Computed values

NiPdSi2 (space group P21/m) by DFT-PBE → volume 13.7 Å3/atom
MoS2SnTe2 (space group Imm2) by SevenNet-l3i5 (machine-learned potential) → volume 28.6 Å3/atom
AlGaS3 (space group R3c) by PET-OMat-S (machine-learned potential) → volume 18.1 Å3/atom
ScPb2SbO6 (space group Imm2), -1.6% biaxial strain in the (100) plane by DFT-PBE → volume 13.6 Å3/atom